Relaxed structures from a DFT study of the reaction CoCp(CO)2 → Co(C5H5)(CO)* + CO* (dissociative adsorption) on bare Cu(100)

They can include metastable forms and reference structures, such as a clean host or a free molecule. Learned potentials proposed many of the starting structures, and made any amorphous part.

A slab (C7CoCu64H5O2), relaxed in r2SCAN+rVV10 with the first 32 atoms held:
79
Lattice="10.07 0 0 0 10.07 0 0 0 22.5" pbc="T T F"
Cu 1.259 1.259 6
Cu 3.776 1.259 6
Cu 6.294 1.259 6
Cu 8.811 1.259 6
Cu 1.259 3.776 6
Cu 3.776 3.776 6
Cu 6.294 3.776 6
Cu 8.811 3.776 6
Cu 1.259 6.294 6
Cu 3.776 6.294 6
Cu 6.294 6.294 6
Cu 8.811 6.294 6
Cu 1.259 8.811 6
Cu 3.776 8.811 6
Cu 6.294 8.811 6
Cu 8.811 8.811 6
Cu 0 0 7.78
Cu 2.518 0 7.78
Cu 5.035 0 7.78
Cu 7.552 0 7.78
Cu 0 2.518 7.78
Cu 2.518 2.518 7.78
Cu 5.035 2.518 7.78
Cu 7.552 2.518 7.78
Cu 0 5.035 7.78
Cu 2.518 5.035 7.78
Cu 5.035 5.035 7.78
Cu 7.552 5.035 7.78
Cu 0 7.552 7.78
Cu 2.518 7.552 7.78
Cu 5.035 7.552 7.78
Cu 7.552 7.552 7.78
Cu 1.257 6.294 9.541
Cu 1.252 1.259 9.607
Cu 3.764 1.259 9.629
Cu 6.279 1.259 9.567
Cu 8.851 1.259 9.593
Cu 1.259 3.742 9.598
Cu 3.764 3.749 9.592
Cu 6.285 3.778 9.559
Cu 8.829 3.768 9.567
Cu 3.781 6.294 9.55
Cu 6.296 6.294 9.56
Cu 8.805 6.294 9.553
Cu 1.259 8.846 9.598
Cu 3.764 8.838 9.592
Cu 6.286 8.81 9.559
Cu 8.829 8.82 9.567
Cu 7.552 2.524 11.26
Cu 7.556 5.031 11.284
Cu 0.001 5.072 11.282
Cu 2.514 5.064 11.277
Cu 5.032 5.065 11.291
Cu 0.001 7.516 11.282
Cu 2.514 7.524 11.277
Cu 5.032 7.523 11.291
Cu 7.556 7.557 11.284
Cu 7.553 10.063 11.26
Cu 2.506 2.541 11.423
Cu 5.094 2.588 11.368
Cu 10.029 2.588 11.431
Cu 2.506 10.047 11.423
Cu 5.094 9.999 11.367
Cu 10.029 10 11.432
Co 3.982 1.258 12.983
C 1.073 0.096 13.419
C 1.96 1.257 13.374
C 1.075 2.419 13.418
C 9.8 0.541 13.496
C 9.801 1.978 13.496
C 4.801 2.667 13.607
C 4.807 9.922 13.606
H 1.41 3.414 13.68
H 1.405 9.171 13.681
H 8.956 2.59 13.786
H 8.953 10.002 13.786
H 2.806 1.256 14.176
O 5.309 3.49 14.249
O 5.32 9.102 14.25

A slab (C7CoCu64H5O2), relaxed in r2SCAN+rVV10 with the first 32 atoms held:
79
Lattice="10.07 0 0 0 10.07 0 0 0 22.5" pbc="T T F"
Cu 1.259 1.259 6
Cu 3.776 1.259 6
Cu 6.294 1.259 6
Cu 8.811 1.259 6
Cu 1.259 3.776 6
Cu 3.776 3.776 6
Cu 6.294 3.776 6
Cu 8.811 3.776 6
Cu 1.259 6.294 6
Cu 3.776 6.294 6
Cu 6.294 6.294 6
Cu 8.811 6.294 6
Cu 1.259 8.811 6
Cu 3.776 8.811 6
Cu 6.294 8.811 6
Cu 8.811 8.811 6
Cu 0 0 7.78
Cu 2.518 0 7.78
Cu 5.035 0 7.78
Cu 7.552 0 7.78
Cu 0 2.518 7.78
Cu 2.518 2.518 7.78
Cu 5.035 2.518 7.78
Cu 7.552 2.518 7.78
Cu 0 5.035 7.78
Cu 2.518 5.035 7.78
Cu 5.035 5.035 7.78
Cu 7.552 5.035 7.78
Cu 0 7.552 7.78
Cu 2.518 7.552 7.78
Cu 5.035 7.552 7.78
Cu 7.552 7.552 7.78
Cu 1.259 1.27 9.601
Cu 3.757 1.259 9.585
Cu 6.294 1.258 9.561
Cu 8.83 1.259 9.584
Cu 1.259 3.752 9.588
Cu 3.76 3.758 9.588
Cu 6.294 3.78 9.563
Cu 8.828 3.758 9.588
Cu 1.259 6.282 9.558
Cu 3.785 6.291 9.56
Cu 6.294 6.298 9.573
Cu 8.803 6.291 9.559
Cu 1.259 8.836 9.585
Cu 3.764 8.831 9.589
Cu 6.294 8.81 9.565
Cu 8.824 8.831 9.589
Cu 5.046 0.005 11.302
Cu 7.542 0.005 11.303
Cu 5.06 2.514 11.3
Cu 7.528 2.514 11.301
Cu 2.521 5.049 11.297
Cu 5.041 5.038 11.296
Cu 7.547 5.038 11.296
Cu 10.067 5.049 11.297
Cu 0.002 7.531 11.273
Cu 2.515 7.532 11.271
Cu 5.031 7.557 11.301
Cu 7.556 7.557 11.301
Cu 0.002 0.008 11.387
Cu 2.514 0.011 11.388
Cu 2.563 2.519 11.425
Cu 10.025 2.517 11.425
C 2.558 2.889 13.349
Co 1.263 1.586 13.431
C 10.037 2.885 13.353
H 2.606 8.942 13.497
H 9.972 8.954 13.513
O 3.176 3.598 14.046
O 9.419 3.597 14.046
C 0.548 9.668 14.013
C 1.973 9.663 14.002
C 0.124 0.621 14.907
C 2.417 0.612 14.89
H 3.447 0.87 15.083
H 9.168 0.885 15.114
C 1.277 1.244 15.46
H 1.285 2.062 16.163

A slab (C7CoCu64H5O2), relaxed in r2SCAN+rVV10 with the first 32 atoms held:
79
Lattice="10.07 0 0 0 10.07 0 0 0 22.5" pbc="T T F"
Cu 1.259 1.259 6
Cu 3.776 1.259 6
Cu 6.294 1.259 6
Cu 8.811 1.259 6
Cu 1.259 3.776 6
Cu 3.776 3.776 6
Cu 6.294 3.776 6
Cu 8.811 3.776 6
Cu 1.259 6.294 6
Cu 3.776 6.294 6
Cu 6.294 6.294 6
Cu 8.811 6.294 6
Cu 1.259 8.811 6
Cu 3.776 8.811 6
Cu 6.294 8.811 6
Cu 8.811 8.811 6
Cu 0 0 7.78
Cu 2.518 0 7.78
Cu 5.035 0 7.78
Cu 7.552 0 7.78
Cu 0 2.518 7.78
Cu 2.518 2.518 7.78
Cu 5.035 2.518 7.78
Cu 7.552 2.518 7.78
Cu 0 5.035 7.78
Cu 2.518 5.035 7.78
Cu 5.035 5.035 7.78
Cu 7.552 5.035 7.78
Cu 0 7.552 7.78
Cu 2.518 7.552 7.78
Cu 5.035 7.552 7.78
Cu 7.552 7.552 7.78
Cu 1.283 1.257 9.587
Cu 3.766 1.26 9.601
Cu 6.269 1.26 9.586
Cu 8.824 1.259 9.558
Cu 1.276 3.759 9.587
Cu 3.776 3.756 9.586
Cu 6.274 3.764 9.59
Cu 8.815 3.784 9.56
Cu 1.254 6.293 9.563
Cu 3.778 6.294 9.56
Cu 6.296 6.294 9.565
Cu 8.808 6.294 9.573
Cu 1.278 8.827 9.587
Cu 3.777 8.83 9.583
Cu 6.274 8.824 9.589
Cu 8.814 8.802 9.559
Cu 7.574 0.002 11.272
Cu 7.575 2.516 11.272
Cu 10.056 2.518 11.301
Cu 5.029 5.048 11.302
Cu 7.549 5.032 11.3
Cu 10.068 5.041 11.296
Cu 2.521 5.06 11.3
Cu 2.521 7.527 11.3
Cu 5.031 7.544 11.304
Cu 10.066 7.548 11.297
Cu 7.549 7.557 11.303
Cu 10.055 10.065 11.296
Cu 5.029 0.004 11.388
Cu 5.021 2.514 11.395
Cu 2.511 2.562 11.425
Cu 2.52 10.022 11.423
C 2.084 2.495 13.335
Co 3.453 1.267 13.426
C 2.222 9.976 13.362
H 6.224 0.047 13.525
H 6.099 2.749 13.494
C 5.477 0.657 14.019
C 5.406 2.082 13.996
O 1.327 3.057 14.03
O 1.562 9.309 14.061
C 4.474 0.188 14.911
C 4.362 2.478 14.879
H 4.052 3.495 15.064
H 4.262 9.222 15.126
C 3.788 1.311 15.454
H 2.968 1.282 16.154

A slab (C7CoCu64H5O2), relaxed in r2SCAN+rVV10 with the first 32 atoms held:
79
Lattice="10.07 0 0 0 10.07 0 0 0 22.5" pbc="T T F"
Cu 1.259 1.259 6
Cu 3.776 1.259 6
Cu 6.294 1.259 6
Cu 8.811 1.259 6
Cu 1.259 3.776 6
Cu 3.776 3.776 6
Cu 6.294 3.776 6
Cu 8.811 3.776 6
Cu 1.259 6.294 6
Cu 3.776 6.294 6
Cu 6.294 6.294 6
Cu 8.811 6.294 6
Cu 1.259 8.811 6
Cu 3.776 8.811 6
Cu 6.294 8.811 6
Cu 8.811 8.811 6
Cu 0 0 7.78
Cu 2.518 0 7.78
Cu 5.035 0 7.78
Cu 7.552 0 7.78
Cu 0 2.518 7.78
Cu 2.518 2.518 7.78
Cu 5.035 2.518 7.78
Cu 7.552 2.518 7.78
Cu 0 5.035 7.78
Cu 2.518 5.035 7.78
Cu 5.035 5.035 7.78
Cu 7.552 5.035 7.78
Cu 0 7.552 7.78
Cu 2.518 7.552 7.78
Cu 5.035 7.552 7.78
Cu 7.552 7.552 7.78
Cu 1.278 1.271 9.588
Cu 3.776 1.278 9.584
Cu 6.276 1.275 9.588
Cu 8.808 1.25 9.559
Cu 1.283 3.776 9.585
Cu 3.788 3.776 9.601
Cu 6.27 3.776 9.588
Cu 8.8 3.776 9.558
Cu 1.279 6.281 9.589
Cu 3.777 6.275 9.585
Cu 6.276 6.277 9.588
Cu 8.808 6.302 9.559
Cu 1.257 8.811 9.565
Cu 3.776 8.811 9.561
Cu 6.298 8.811 9.563
Cu 8.816 8.811 9.572
Cu 0.004 0.004 11.301
Cu 7.566 2.515 11.298
Cu 10.048 2.519 11.272
Cu 7.568 5.037 11.297
Cu 10.049 5.033 11.272
Cu 0.004 7.548 11.301
Cu 2.522 7.563 11.302
Cu 5.031 7.578 11.3
Cu 7.556 7.558 11.295
Cu 5.031 10.046 11.3
Cu 2.522 10.06 11.302
Cu 7.556 10.064 11.295
Cu 2.527 2.52 11.387
Cu 5.036 2.472 11.425
Cu 2.528 5.032 11.387
Cu 5.036 5.08 11.425
C 5.407 2.478 13.349
Co 4.107 3.776 13.431
C 5.408 5.068 13.354
H 1.4 2.425 13.502
H 1.401 5.131 13.507
O 6.116 1.86 14.046
C 2.117 3.063 14.006
C 2.118 4.489 14.009
O 6.123 5.686 14.044
C 3.138 2.627 14.896
C 3.139 4.92 14.901
H 3.398 1.599 15.094
H 3.401 5.948 15.103
C 3.766 3.772 15.46
H 4.585 3.77 16.163

A slab (C7CoCu64H5O2), relaxed in r2SCAN+rVV10 with the first 32 atoms held:
79
Lattice="10.07 0 0 0 10.07 0 0 0 22.5" pbc="T T F"
Cu 1.259 1.259 6
Cu 3.776 1.259 6
Cu 6.294 1.259 6
Cu 8.811 1.259 6
Cu 1.259 3.776 6
Cu 3.776 3.776 6
Cu 6.294 3.776 6
Cu 8.811 3.776 6
Cu 1.259 6.294 6
Cu 3.776 6.294 6
Cu 6.294 6.294 6
Cu 8.811 6.294 6
Cu 1.259 8.811 6
Cu 3.776 8.811 6
Cu 6.294 8.811 6
Cu 8.811 8.811 6
Cu 0 0 7.78
Cu 2.518 0 7.78
Cu 5.035 0 7.78
Cu 7.552 0 7.78
Cu 0 2.518 7.78
Cu 2.518 2.518 7.78
Cu 5.035 2.518 7.78
Cu 7.552 2.518 7.78
Cu 0 5.035 7.78
Cu 2.518 5.035 7.78
Cu 5.035 5.035 7.78
Cu 7.552 5.035 7.78
Cu 0 7.552 7.78
Cu 2.518 7.552 7.78
Cu 5.035 7.552 7.78
Cu 7.552 7.552 7.78
Cu 1.267 1.28 9.581
Cu 3.781 1.282 9.577
Cu 6.297 1.295 9.603
Cu 8.803 1.261 9.571
Cu 1.26 3.774 9.57
Cu 3.778 3.779 9.582
Cu 6.299 3.763 9.596
Cu 8.799 3.763 9.567
Cu 1.279 6.288 9.584
Cu 3.775 6.289 9.58
Cu 6.27 6.279 9.59
Cu 8.809 6.296 9.552
Cu 1.26 8.8 9.564
Cu 3.777 8.798 9.568
Cu 6.296 8.805 9.566
Cu 8.811 8.817 9.567
Cu 5.037 0.002 11.268
Cu 0.008 2.525 11.309
Cu 10.047 5.043 11.285
Cu 7.571 5.06 11.303
Cu 7.567 7.548 11.301
Cu 10.055 7.55 11.298
Cu 2.482 7.595 11.337
Cu 5.076 7.594 11.333
Cu 7.547 10.043 11.309
Cu 0.01 10.067 11.288
Cu 2.52 10.068 11.264
Cu 2.507 2.514 11.391
Cu 5.015 2.522 11.405
Cu 7.558 2.518 11.415
Cu 2.451 5.01 11.365
Cu 5.086 5.008 11.384
C 3.767 5.605 12.889
C 7.96 2.482 13.191
Co 3.73 3.903 13.151
O 3.765 6.781 13.195
H 2.395 1.331 13.604
H 5.088 1.385 13.746
C 2.99 2.136 14.019
C 4.424 2.162 14.102
O 8.19 2.474 14.313
C 2.489 3.285 14.692
C 4.798 3.328 14.823
H 1.449 3.557 14.788
H 5.806 3.64 15.046
C 3.605 4.022 15.182
H 3.558 4.961 15.712

A slab (C7CoCu64H5O2), relaxed in r2SCAN+rVV10 with the first 32 atoms held:
79
Lattice="10.07 0 0 0 10.07 0 0 0 22.5" pbc="T T F"
Cu 1.259 1.259 6
Cu 3.776 1.259 6
Cu 6.294 1.259 6
Cu 8.811 1.259 6
Cu 1.259 3.776 6
Cu 3.776 3.776 6
Cu 6.294 3.776 6
Cu 8.811 3.776 6
Cu 1.259 6.294 6
Cu 3.776 6.294 6
Cu 6.294 6.294 6
Cu 8.811 6.294 6
Cu 1.259 8.811 6
Cu 3.776 8.811 6
Cu 6.294 8.811 6
Cu 8.811 8.811 6
Cu 0 0 7.78
Cu 2.518 0 7.78
Cu 5.035 0 7.78
Cu 7.552 0 7.78
Cu 0 2.518 7.78
Cu 2.518 2.518 7.78
Cu 5.035 2.518 7.78
Cu 7.552 2.518 7.78
Cu 0 5.035 7.78
Cu 2.518 5.035 7.78
Cu 5.035 5.035 7.78
Cu 7.552 5.035 7.78
Cu 0 7.552 7.78
Cu 2.518 7.552 7.78
Cu 5.035 7.552 7.78
Cu 7.552 7.552 7.78
Cu 1.268 1.283 9.583
Cu 3.773 1.281 9.58
Cu 6.279 1.278 9.58
Cu 8.808 1.257 9.562
Cu 1.27 3.777 9.576
Cu 3.779 3.773 9.581
Cu 6.304 3.782 9.589
Cu 8.801 3.793 9.579
Cu 1.279 6.28 9.585
Cu 3.784 6.284 9.579
Cu 6.286 6.269 9.602
Cu 8.805 6.289 9.565
Cu 1.249 8.815 9.553
Cu 3.776 8.802 9.561
Cu 6.296 8.794 9.569
Cu 8.806 8.808 9.571
Cu 7.545 -0.001 11.301
Cu 10.067 0.003 11.296
Cu 7.559 2.497 11.308
Cu 10.048 2.523 11.293
Cu 0.022 5.034 11.305
Cu 2.477 7.595 11.295
Cu 5.05 7.586 11.329
Cu 7.562 7.57 11.318
Cu 10.064 7.553 11.289
Cu 2.515 10.064 11.266
Cu 5.039 10.059 11.267
Cu 2.5 2.53 11.389
Cu 5.038 2.503 11.391
Cu 2.49 5.04 11.393
Cu 5.072 4.983 11.373
Cu 7.598 5.027 11.414
C 3.867 5.564 12.964
Co 3.749 3.855 13.153
C 7.502 5.407 13.196
O 3.958 6.712 13.32
H 2.298 1.338 13.572
H 4.999 1.258 13.664
C 2.941 2.104 13.988
C 4.376 2.057 14.047
O 7.436 5.619 14.318
C 2.512 3.258 14.702
C 4.822 3.181 14.792
H 1.489 3.579 14.828
H 5.849 3.436 15.004
C 3.672 3.922 15.192
H 3.682 4.848 15.746

A slab (C7CoCu64H5O2), relaxed in r2SCAN+rVV10 with the first 32 atoms held:
79
Lattice="10.07 0 0 0 10.07 0 0 0 22.5" pbc="T T F"
Cu 1.259 1.259 6
Cu 3.776 1.259 6
Cu 6.294 1.259 6
Cu 8.811 1.259 6
Cu 1.259 3.776 6
Cu 3.776 3.776 6
Cu 6.294 3.776 6
Cu 8.811 3.776 6
Cu 1.259 6.294 6
Cu 3.776 6.294 6
Cu 6.294 6.294 6
Cu 8.811 6.294 6
Cu 1.259 8.811 6
Cu 3.776 8.811 6
Cu 6.294 8.811 6
Cu 8.811 8.811 6
Cu 0 0 7.78
Cu 2.518 0 7.78
Cu 5.035 0 7.78
Cu 7.552 0 7.78
Cu 0 2.518 7.78
Cu 2.518 2.518 7.78
Cu 5.035 2.518 7.78
Cu 7.552 2.518 7.78
Cu 0 5.035 7.78
Cu 2.518 5.035 7.78
Cu 5.035 5.035 7.78
Cu 7.552 5.035 7.78
Cu 0 7.552 7.78
Cu 2.518 7.552 7.78
Cu 5.035 7.552 7.78
Cu 7.552 7.552 7.78
Cu 1.282 1.269 9.582
Cu 3.777 1.269 9.576
Cu 6.28 1.279 9.584
Cu 8.814 1.25 9.554
Cu 1.28 3.773 9.58
Cu 3.773 3.779 9.581
Cu 6.285 3.784 9.579
Cu 8.803 3.777 9.562
Cu 1.278 6.279 9.58
Cu 3.783 6.303 9.589
Cu 6.269 6.286 9.604
Cu 8.795 6.296 9.568
Cu 1.257 8.808 9.562
Cu 3.792 8.8 9.578
Cu 6.289 8.804 9.565
Cu 8.808 8.807 9.57
Cu 5.034 0.02 11.304
Cu 7.595 2.478 11.297
Cu 10.064 2.515 11.267
Cu 10.06 5.039 11.269
Cu 7.587 5.053 11.329
Cu -0.001 7.545 11.301
Cu 2.496 7.558 11.308
Cu 7.571 7.563 11.315
Cu 2.523 10.048 11.292
Cu 0.003 10.067 11.295
Cu 7.552 10.065 11.289
Cu 2.528 2.5 11.389
Cu 5.04 2.488 11.392
Cu 2.505 5.037 11.391
Cu 4.985 5.071 11.374
Cu 5.028 7.594 11.415
C 5.566 3.863 12.963
Co 3.858 3.744 13.154
C 5.343 7.531 13.21
O 6.715 3.948 13.316
H 1.335 2.298 13.565
H 1.264 4.998 13.683
C 2.105 2.935 13.984
C 2.061 4.369 14.058
O 5.521 7.487 14.338
C 3.26 2.494 14.69
H 3.579 1.47 14.804
C 3.188 4.804 14.805
H 3.446 5.827 15.028
C 3.929 3.648 15.191
H 4.857 3.65 15.743

A slab (C7CoCu64H5O2), relaxed in r2SCAN+rVV10 with the first 32 atoms held:
79
Lattice="10.07 0 0 0 10.07 0 0 0 22.5" pbc="T T F"
Cu 1.259 1.259 6
Cu 3.776 1.259 6
Cu 6.294 1.259 6
Cu 8.811 1.259 6
Cu 1.259 3.776 6
Cu 3.776 3.776 6
Cu 6.294 3.776 6
Cu 8.811 3.776 6
Cu 1.259 6.294 6
Cu 3.776 6.294 6
Cu 6.294 6.294 6
Cu 8.811 6.294 6
Cu 1.259 8.811 6
Cu 3.776 8.811 6
Cu 6.294 8.811 6
Cu 8.811 8.811 6
Cu 0 0 7.78
Cu 2.518 0 7.78
Cu 5.035 0 7.78
Cu 7.552 0 7.78
Cu 0 2.518 7.78
Cu 2.518 2.518 7.78
Cu 5.035 2.518 7.78
Cu 7.552 2.518 7.78
Cu 0 5.035 7.78
Cu 2.518 5.035 7.78
Cu 5.035 5.035 7.78
Cu 7.552 5.035 7.78
Cu 0 7.552 7.78
Cu 2.518 7.552 7.78
Cu 5.035 7.552 7.78
Cu 7.552 7.552 7.78
Cu 1.269 1.267 9.578
Cu 3.779 1.261 9.581
Cu 6.272 1.256 9.579
Cu 8.82 1.258 9.561
Cu 1.285 3.769 9.605
Cu 3.769 3.784 9.591
Cu 6.273 3.761 9.58
Cu 8.826 3.78 9.565
Cu 1.264 6.287 9.567
Cu 3.761 6.282 9.578
Cu 6.296 6.291 9.562
Cu 8.814 6.29 9.569
Cu 1.272 8.832 9.585
Cu 3.776 8.821 9.575
Cu 6.271 8.821 9.581
Cu 8.808 8.803 9.554
Cu 7.562 2.522 11.267
Cu 10.035 2.536 11.32
Cu 5.057 5.041 11.308
Cu 7.553 5.028 11.3
Cu 10.049 5.045 11.313
Cu 0 7.548 11.289
Cu 5.03 7.53 11.29
Cu 7.549 7.55 11.295
Cu 2.518 7.573 11.303
Cu 10.029 10.034 11.297
Cu 7.56 10.068 11.266
Cu 5.046 2.519 11.392
Cu 2.563 2.55 11.381
Cu 2.522 5.076 11.415
Cu 2.516 10.041 11.391
Cu 5.025 10.051 11.386
C 1.996 1.328 12.975
Co 3.708 1.224 13.152
C 2.232 5.031 13.214
O 0.853 1.399 13.344
H 6.232 9.856 13.558
H 6.297 2.487 13.668
C 5.462 0.422 13.978
C 5.502 1.858 14.048
O 2.065 5 14.345
C 4.313 10.051 14.692
C 4.377 2.292 14.798
H 3.998 9.026 14.812
H 4.118 3.315 15.018
C 3.642 1.135 15.191
H 2.716 1.136 15.746
